Simulation summary

bare W(110) surface, tetrakis(dimethylamido)hafnium adsorbed on a full inhibitor layer of butanethiol (bound by BuSH → C4H9* + S* + ½ H2; 2.7 per nm²), 1.48 nm² cell, gas at 10 Pa by transition-state theory on rev-vdW-DF2//r2SCAN+rVV10 (remark: not checked against measurements; with estimated vibrations) -> log10(θ) at adsorption-desorption equilibrium for the intact molecule, 250 °C, reactions ignored -8.7
amorphous TiO₂ film surface with an areal OH density of 4.1/nm², MoCl5 adsorbed on a full inhibitor layer of trimethoxy(propyl)silane (bound by Si(nPr)(OMe)3 + H* → SiC5H13O2* + CH4O; 2.0 per nm²), less one molecule per cell,, 1.46 nm² cell, gas at 10 Pa by transition-state theory on HSE06-D3(BJ)//r2SCAN+rVV10 (remark: not checked against measurements; one patch of a glass that a learned potential made; with estimated vibrations) -> log10(θ) at adsorption-desorption equilibrium for the intact molecule, 400 °C, reactions ignored -1.8
(0001) surface of wurtzite CoO bearing 5.7 bridging OH groups per square nanometre, representing cobalt native oxide, tetrakis(dimethylamido)hafnium adsorbed on a full inhibitor layer of acetic acid (bound by AcOH + OH* → C2H3O2* + H2O; 5.7 per nm²), 1.40 nm² cell, gas at 10 Pa by transition-state theory on rev-vdW-DF2//r2SCAN+rVV10 (remark: not checked against measurements; this method nearly closes the oxide's gap; with estimated vibrations) -> log10(θ) at adsorption-desorption equilibrium for the intact molecule, 250 °C, reactions ignored -12.2
amorphous Si₃N₄ surface with 4.3 NH₂ nm⁻² and 4.3 NH nm⁻², bis(ethylbenzene)molybdenum adsorbed on a full inhibitor layer of acetic acid (bound by AcOH + NH2* → C2H3O2* + NH3; 4.3 per nm²), 1.16 nm² cell, gas at 10 Pa by transition-state theory on rev-vdW-DF2//r2SCAN+rVV10 (remark: not checked against measurements; crowded by its periodic images; one patch of a glass that a learned potential made; the slab has a lower form; with estimated vibrations) -> log10(θ) at adsorption-desorption equilibrium for the intact molecule, 250 °C, reactions ignored -7.5
bare TiC(100), MoF6 adsorbed, 1.21 nm² cell, gas at 10 Pa by transition-state theory on rev-vdW-DF2//r2SCAN+rVV10 (remark: not checked against measurements) -> log10(θ) at adsorption-desorption equilibrium for the intact molecule, 250 °C, reactions ignored 0.0
bare Ru(0001), (2,4-dimethylpentadienyl)(ethylcyclopentadienyl)ruthenium adsorbed on a full inhibitor layer of aniline (bound by aniline → C6H6N* + ½ H2; 1.9 per nm²), 1.57 nm² cell, gas at 10 Pa by transition-state theory on rev-vdW-DF2//r2SCAN+rVV10 (remark: not checked against measurements; with estimated vibrations) -> log10(θ) at adsorption-desorption equilibrium for the intact molecule, 250 °C, reactions ignored -7.2
amorphous SiO2 with 4.1 OH per nm², Mo(CO)6 adsorbed on a full inhibitor layer of 2,2,6,6-tetramethyl-3,5-heptanedione (enol) (bound by Hthd + OH* → C11H19O2* + H2O; 1.4 per nm²), 1.45 nm² cell, gas at 10 Pa by transition-state theory on optB88-vdW//r2SCAN+rVV10 (remark: not checked against measurements; one patch of a glass that a learned potential made; the reference layer relaxed to a lower form; the slab has a lower form; with estimated vibrations) -> log10(θ) at adsorption-desorption equilibrium for the intact molecule, 250 °C, reactions ignored -6.0
amorphous HfO₂ film surface with an areal OH density of 6.7/nm², bis(cyclopentadienyl)dimethylhafnium adsorbed on a full inhibitor layer of aniline (bound by aniline + OH* → C6H6N* + H2O; 4.2 per nm²), less one molecule per cell,, 1.19 nm² cell, gas at 10 Pa by transition-state theory on rev-vdW-DF2//r2SCAN+rVV10 (remark: not checked against measurements; one patch of a glass that a learned potential made; with estimated vibrations) -> log10(θ) at adsorption-desorption equilibrium for the intact molecule, 250 °C, reactions ignored -8.3
bare Cu(111) surface, bis(ethylcyclopentadienyl)ruthenium adsorbed on a full inhibitor layer of methanesulfonic acid (bound by MeSO3H → CH3SO3* + ½ H2; 5.4 per nm²), 1.48 nm² cell, gas at 10 Pa by transition-state theory on optB88-vdW//r2SCAN+rVV10 (remark: not checked against measurements; the reference layer relaxed to a lower form; with estimated vibrations) -> log10(θ) at adsorption-desorption equilibrium for the intact molecule, 250 °C, reactions ignored -7.1
amorphous Al₂O₃ film surface with an areal OH density of 7.2/nm², MoCl5 adsorbed on a full inhibitor layer of butyltrihydroxysilane (bound by Si(nBu)(OH)3 + OH* → SiC4H11O3* + H2O; 3.6 per nm²), less one molecule per cell,, 1.11 nm² cell, gas at 10 Pa by transition-state theory on r2SCAN+rVV10 (remark: not checked against measurements; one patch of a glass that a learned potential made; the reference layer relaxed to a lower form; the slab has a lower form; with estimated vibrations) -> log10(θ) at adsorption-desorption equilibrium for the intact molecule, 400 °C, reactions ignored -3.7
bare Rh(111) surface, H2 adsorbed, 0.99 nm² cell, gas at 10 Pa by transition-state theory on rev-vdW-DF2//r2SCAN+rVV10 (remark: this method missed its lab check on desorption; its electronic state is in doubt; r2SCAN+rVV10's magnetism here may be an artefact; the adsorbed molecule has a nearly broken bond) -> log10(θ) at adsorption-desorption equilibrium for the intact molecule, 250 °C, reactions ignored -5.0
bare Ir(111) surface, MoCl5 adsorbed, 1.02 nm² cell, gas at 10 Pa by transition-state theory on optB88-vdW//r2SCAN+rVV10 (remark: not checked against measurements) -> log10(θ) at adsorption-desorption equilibrium for the intact molecule, 250 °C, reactions ignored 0.0
clean (001) surface of C54-type TiSi₂, tricarbonyl(trimethylenemethane)ruthenium adsorbed on a full inhibitor layer of acetylacetone (enol) (bound by Hacac → C5H7O2* + H*; 2.6 per nm²), less one molecule per cell,, 1.57 nm² cell, gas at 10 Pa by transition-state theory on optB88-vdW//r2SCAN+rVV10 (remark: not checked against measurements; the slab has a lower form; with estimated vibrations) -> log10(θ) at adsorption-desorption equilibrium for the intact molecule, 250 °C, reactions ignored -0.3
bare Co(0001), HfCl4 adsorbed on a full inhibitor layer of (dimethylamino)trimethylsilane (bound by SiMe3(NMe2) → SiC5H14N* + ½ H2; 2.0 per nm²), 1.47 nm² cell, gas at 10 Pa by transition-state theory on rev-vdW-DF2//r2SCAN+rVV10 (remark: not checked against measurements; it binds more strongly between the inhibitors; with estimated vibrations) -> log10(θ) at adsorption-desorption equilibrium for the intact molecule, 250 °C, reactions ignored -8.2
Cu2O(100) with 5.6 bridging OH per nm² (a model of copper's native oxide), tetrakis(dimethylamido)hafnium adsorbed on a full inhibitor layer of 3-hexyne (bound by hexyne + H* → C6H11*; 2.8 per nm²), less one molecule per cell,, 1.43 nm² cell, gas at 10 Pa by transition-state theory on optB88-vdW//r2SCAN+rVV10 (remark: not checked against measurements; with estimated vibrations) -> log10(θ) at adsorption-desorption equilibrium for the intact molecule, 250 °C, reactions ignored -5.8
amorphous Ta₂O₅ film surface with an areal OH density of 4.7/nm², HfCl4 adsorbed on a full inhibitor layer of ethanol (bound by EtOH + OH* → C2H5O* + H2O; 4.7 per nm²), less one molecule per cell,, 1.27 nm² cell, gas at 10 Pa by transition-state theory on optB88-vdW//r2SCAN+rVV10 (remark: not checked against measurements; one patch of a glass that a learned potential made; the slab has a lower form; with estimated vibrations) -> log10(θ) at adsorption-desorption equilibrium for the intact molecule, 250 °C, reactions ignored -1.1
bare Mo(110) surface, butyltrihydroxysilane adsorbed, 1.12 nm² cell, gas at 10 Pa by transition-state theory on rev-vdW-DF2//r2SCAN+rVV10 (remark: this method missed its lab check on desorption) -> log10(θ) at adsorption-desorption equilibrium for the intact molecule, 250 °C, reactions ignored -0.3
TiN(111) with a full monolayer of O at the next-layer N lattice sites and 1/3 ML H bonded to O, butanethiol adsorbed, 0.93 nm² cell, gas at 10 Pa by transition-state theory on rev-vdW-DF2//r2SCAN+rVV10 (remark: not checked against measurements) -> log10(θ) at adsorption-desorption equilibrium for the intact molecule, 250 °C, reactions ignored -6.7